DFT results

formula	symmetry	system	theory	result	experiment
C15 Zn₂Mg	Fd3̄m	-	DFT (PBEsol)	E_f -0.1 eV/atom	Zn2Mg (Zn2Mg type (C14), P63/mmc): formation enthalpy = -32.7 kJ/mol (298 K)
AgZnF3	Pnma	-	SevenNet-0 (machine-learned potential)	E_f -1.7 eV/atom	-
monoclinic SbBN₂	C2/m	keeping the AlBN₂ lattice	rev-vdW-DF2	density of states N(E) averaged over approximately EF ± 0.2 eV 0.148 states/eV per atom	-
Sn3SiGe4	P-43m	+1.2% biaxial strain in the (001) plane	DFT (PBEsol)	mean atomic volume 27 A^3/atom	-